Li<sub>2</sub>BeI<sub>4</sub> (space group I-42m) by r2SCAN -> r2SCAN E<sub>g</sub> w/o SOC 4.83 eV
SrAl2Te4 (space group I4/m) by r2SCAN -> r2SCAN E<sub>g</sub> w/o SOC 2.02 eV
PbTi(PO4)2 (space group C2/c) by r2SCAN -> r2SCAN E<sub>g</sub> w/o SOC 3.08 eV
C<sub>5</sub>H<sub>8</sub>N<sub>4</sub>O<sub>3</sub> (space group P2<sub>1</sub>) by r2SCAN -> r2SCAN E<sub>g</sub> w/o SOC 2.66 eV
Na<sub>2</sub>ZnTi<sub>3</sub>O<sub>8</sub> (space group R3m) by r2SCAN -> r2SCAN E<sub>g</sub> w/o SOC 2.98 eV
K14Ba2O9 (space group P-3) by r2SCAN -> r2SCAN E<sub>g</sub> w/o SOC 1.96 eV
Sb<sub>2</sub>SiTe<sub>4</sub> (space group R-3m) by r2SCAN -> r2SCAN E<sub>g</sub> w/o SOC 0.21 eV
Sr<sub>2</sub>PAt (space group R-3m) by r2SCAN -> r2SCAN E<sub>g</sub> w/o SOC 1.97 eV
Tc(CO)3(OH)·H2O (space group I-4) by r2SCAN -> r2SCAN E<sub>g</sub> w/o SOC 3.29 eV
benitoite-type BaZrSi<sub>3</sub>O<sub>9</sub> by r2SCAN -> r2SCAN E<sub>g</sub> w/o SOC 5.38 eV
orpiment (As<sub>2</sub>S<sub>3</sub>) by r2SCAN -> r2SCAN E<sub>g</sub> w/o SOC 2.10 eV [expt.: band gap 2.5 eV (monoclinic)]
BaAs<sub>2</sub>S<sub>4</sub> (space group P2<sub>1</sub>/c) by r2SCAN -> r2SCAN E<sub>g</sub> w/o SOC 1.64 eV